Crystal & Space group & Theory & Hyperbolic bandwidth [eV] & Mean imaginary part of the interband dielectric function from 800 to 2500 nm \\
\hline
Y2Si3 & Cmcm & r2SCAN & 0.00 & 43 \\
Ta4Nb5Pd & P4/mmm & r2SCAN & 0.00 & 51 \\
BaPd6Ga12 & R-3m & r2SCAN & 0.00 & 54 \\
Ca5AuPb4 & P4/mmm & r2SCAN & 0.00 & 23 \\